formula	symmetry	theory	volume per atom [A^3/atom]
ZnCd₂Al₂S₆	P1	r²SCAN	23.2